- cuprous sulfide (Cu₂S) in P2₁, element: Cu, temperature: 600, vacancies: 0: PET-MAD corrected by r2SCAN+rVV10, by classical dynamics log tracer diffusion coefficient of Cu (or its upper limit) at 600 K in the perfect crystal -5.08 log₁₀ of cm²/s, log10 of Cu's ionic conductivity (or its upper limit) at 600 K in the perfect crystal, in dynamics under a potential corrected by DFT 0.35 S/cm, activation energy of Cu's diffusion in the perfect crystal, in dynamics under a potential corrected by DFT 0.20 eV